Simulation summary

methylated amorphous SiO2 with 2.8 × 10¹⁴ Si-CH3/cm² and 1.4 × 10¹⁴ OH/cm² (SiOCH model), reaction O-H* + SiMe2(nOct)(NMe2) → O-SiMe2(nOct)* + HNMe2 (SiMe2(nOct)(NMe2) = (dimethylamino)dimethyl(octyl)silane), A = 2.90 nm² per cell | optB88-vdW//r2SCAN+rVV10 (remark: not checked against measurements; one patch of a glass that a learned potential made; the slab may have a lower form) | adsorbed-product state energy with respect to the isolated reactants -1.91 eV | reaction energy from the separated reactants to the separated products -1.40 eV | byproduct desorption energy, E_des 0.51 eV
polar orthorhombic (Pca21) Hf0.5Zr0.5O2 with Mg on 3.12% of the cation sites and compensating vacancies on 1.56% of the O sites, (001) film at 0% biaxial strain, one quasi-random Zr16Hf15MgO63 cell, uniform polarization reversal through the tetragonal structure | GGA-PBEsol (remark: the same calculation in r2SCAN+rVV10 missed its lab check; real films switch at far lower fields) | ideal coercive field from the steepest point of the switching energy profile, forward 11.0 MV/cm | intrinsic coercive field from the maximum slope of the switching path, backward 10.1 MV/cm